First-principles data

| crystal | space group | system | theory | remark | result |
|---|---|---|---|---|---|
| As1 La1 P2 | No. 12 | -3% (010) biaxial strain | PBEsol | - | distance from P to its farthest first-shell neighbor 2.431 Å; strain perpendicular to the (010) plane 3.180 % |
| O6 P2 Zn1 | No. 9 | uniaxial [010] strain of +0.5% | PBEsol | - | distance from P to its farthest first-shell neighbor 1.615 Å; strain averaged over the two transverse directions -0.098 % |
| Al1 B5 P6 | No. 8 | uniaxial [100] strain of -1.6% | PBE | - | distance from P to its farthest first-shell neighbor 2.255 Å; strain averaged over the two transverse directions 0.262 % |
| Fe1 Li1 O4 P1 | No. 62 | -1% (001) biaxial strain | PBEsol | not the ground state | distance from P to its farthest first-shell neighbor 1.568 Å; strain perpendicular to the (001) plane 0.677 % |